First-principles data

At the r2SCAN meta-GGA level, CaYCuAs<sub>2</sub> in P6<sub>3</sub>mc shows a calculated band gap of 0.00 eV.
At the r2SCAN meta-GGA level, Na<sub>2</sub>Li<sub>3</sub>AuO<sub>4</sub> in C2/m shows an electronic permittivity by r2SCAN of 3.37.
According to r2SCAN+rVV10, KInTe<sub>2</sub> in I4/mcm (remark: without LO-TO splitting) has a top optical phonon of 190 cm-1.
At the r2SCAN meta-GGA level, V<sub>2</sub>Re<sub>2</sub>OsSi in P-3m1 shows a density of 14.31 g/cm³, a cohesive energy of 6.64 eV/atom and a states at Fermi level of 0.164 per eV per atom.
At the r2SCAN meta-GGA level, NaPdTe in P4/nmm shows a net moment of 0.00 μB/atom.
At the r2SCAN meta-GGA level, CaPt<sub>2</sub>Al<sub>2</sub> in P4/nmm shows a net moment of 0.00 μB/atom.
At the strained cells' levels (r2SCAN, without spin-orbit coupling) level, GaAs (temperature: 300, bands: hse06, carriers: electrons, doping: 19) shows an electrons' deformation potential of 9.0 eV.
At the r2SCAN meta-GGA level, Ge2ICl3 in Pm shows an energy of formation of -0.74 eV/atom.
At the r2SCAN+rVV10 level, LiSCN in Pnma shows a calculated band gap of 3.82 eV.
At the r2SCAN+rVV10 level, Zn2GaTe2Cl3 in C2 shows an energy of formation of -0.96 eV/atom.
According to r2SCAN meta-GGA, NdTiTaO<sub>6</sub> in Pna2<sub>1</sub> has a volume of 12.3 Å³/atom.
According to derived from harmonic phonons (r2SCAN+U, with PBE+U's Born charges), ZnCrF<sub>6</sub> in R-3 has a harmonic heat capacity per volume at 298 K by r2SCAN+U of 2.85 MJ/(m³·K).
At the HSE06 hybrid DFT level, FrLaO<sub>2</sub> in R-3m shows a volume of 21.8 Å³/atom.
At the r2SCAN meta-GGA level, RbNa<sub>2</sub>B<sub>3</sub>O<sub>6</sub> in Cc shows a density of 2.75 g/cm³, an energy above competing phases of 25 meV/atom and a cohesive energy of 5.62 eV/atom.
According to r2SCAN meta-GGA, KInCl<sub>3</sub>F in Pmmn has a density of 2.75 g/cm³ and a cohesive energy of 3.31 eV/atom.
When Ga2O3 (β, C2/m) is measured, the electronic permittivity is 3.6. According to r2SCAN meta-GGA, Ga<sub>2</sub>O<sub>3</sub> in Cmc2<sub>1</sub> has an electronic permittivity of 3.92, a lowest optical vibration at Γ of -103 cm⁻¹ and a highest vibration at Γ, with the longitudinal shift of 791 cm⁻¹.
According to r2SCAN meta-GGA, IrSb in P6<sub>3</sub>/mmc has an energy of formation of -0.23 eV/atom.
At the harmonic phonons (r2SCAN+U, with PBE+U's Born charges) level, Li<sub>3</sub>UO<sub>4</sub> in I4/mmm shows a lowest optical phonon at Γ (negative if imaginary) by r2SCAN+U of 165 cm⁻¹, a highest phonon at Γ without the LO shift by r2SCAN+U of 602 cm⁻¹, a lowest phonon among the waves that double the cell (negative if imaginary) by r2SCAN+U of 62 cm⁻¹, a most imaginary phonon (negative, or 0 if there is none) by r2SCAN+U of 0 cm⁻¹, a top of the phonon spectrum by r2SCAN+U of 774 cm⁻¹ and a mean phonon frequency by r2SCAN+U of 315 cm⁻¹.
At the r2SCAN meta-GGA level, Li<sub>2</sub>Hg in P6/mmm shows an energy of formation of -0.28 eV/atom.
According to r2SCAN+rVV10, ZnPt(CN)<sub>4</sub> in P4<sub>2</sub>/mcm has an energy of formation of 0.12 eV/atom.
At the r2SCAN meta-GGA level, Ti<sub>2</sub>MoGa in Fm-3m shows a net moment of 0.00 μB/atom.
According to r2SCAN meta-GGA, Ni<sub>2</sub>BeSi<sub>2</sub> in P-3m1 has an energy of formation of -0.47 eV/atom.
At the r2SCAN+rVV10 level, K2HfO3 in Cmc21 shows an energy of formation of -2.76 eV/atom.
At the r2SCAN meta-GGA level, Lu2S3 in Pnma shows an electronic permittivity of 7.55.
According to r2SCAN meta-GGA, CaPt<sub>2</sub>Be<sub>2</sub> in I4/mmm has an energy of formation of -0.75 eV/atom.
According to r2SCAN meta-GGA, VSiAs in I4/mmm (remark: the magnetic order is undecided) has a net moment of 0.00 μB/atom.
In the lab, Cu3Al (phase not stated) shows a formation enthalpy of -16.8 kcal/mol (298 K). According to r2SCAN meta-GGA, Cu3Al in Pmmn has an energy of formation of -0.20 eV/atom.
At the r2SCAN, from the Fermi surface level, Fe<sub>2</sub>RhPt in I4/mmm shows a mean plasma frequency of 4.45 eV.
At the r2SCAN, from the optical spectrum level, Pd<sub>2</sub>Te in Fm-3m shows a plasma energy of the free electrons of 6.18 eV.
According to r2SCAN meta-GGA, CoGe in Pnma has a volume of 13.1 Å³/atom.
At the r2SCAN meta-GGA level, CsRu<sub>2</sub>As<sub>2</sub> in I4/mmm shows a share of sunlight that a flat surface absorbs of 61 %, a plasmonic quality −ε1/ε2 at 633 nm of 0.00, a reflectance at 633 nm of 38 %, a transmittance of daylight through a film 10 nm thick of 31 %, a contrast of the reflectance between polarisations at 633 nm of 0 points and a mean ε2 of the transitions between bands from 800 to 2500 nm of 7.4.
At the r2SCAN+rVV10 level, SrCaNF in R3m shows a density of 3.97 g/cm³, an energy above competing phases of 22 meV/atom and a cohesive energy of 4.66 eV/atom.